First-principles data

[OFR2] Co2B [Fddd]: net magnetic moment = 0.75 μB per atom [experimental value: Co2B (I4/mcm): saturation moment per atom 0.507 μB (printed per 3d atom)]
[PBEsol+SOC] AlCr2LaO6 [R3] (remark: not the ground state): net magnetic moment = 0.60 μB per atom
[r2SCAN+rVV10] CoW2Ta2 [I4/mmm], in the Ta2W2Ru lattice: net magnetic moment = 0.35 μB per atom
[r2SCAN+D3(BJ)] W3VS3Se5 [P3m1]: net magnetic moment = 0.08 μB per atom
[DFT (r2SCAN)] NiPdPt2Co2 [P4mm], +0.75% isotropic strain within the (001) plane: net magnetic moment = 1.03 μB per atom
[mBEEF] RuNiLaBaO6 [I-4]: net magnetic moment = 0.50 μB per atom
[optB88-vdW+U] EuRuAs [P4/nmm]: net magnetic moment = 2.49 μB per atom
[v2-sregTM] Nb2CrCN2 [I4/mmm]: net magnetic moment = 0.27 μB per atom
[rVV10] UAs2 [P4/nmm]: net magnetic moment = 0.52 μB per atom
[LAK] Pb2FeMoO6 [Fm-3m], on the lattice of Ba2FeMoO6 (remark: doubtful): net magnetic moment = 0.40 μB per atom
[GAM] CoTa3 [Cmcm], in the Ta3Rh lattice: net magnetic moment = 0.30 μB per atom
[AM05] CrRuSb2 [Pmc21], moments alternating up-down-up-down: net magnetic moment = 0.00 μB per atom
[DFT (PBEsol)] BiNdSbO4Br [I4/mmm], in the NdBiSbO4I lattice: net magnetic moment = 0.37 μB per atom
[PBEsol+U] beta-Mn2V2O7 [C2/m]: net magnetic moment = 0.91 μB per atom
[DFT-LDA] AlFeRu2 [Fm-3m], biaxially strained by +1.6% in the (110) plane, cell otherwise fixed (remark: not the ground state): net magnetic moment = 0.73 μB per atom
[DFT-LDA] Al4AgPt2Co [Pmmm]: net magnetic moment = 0.05 μB per atom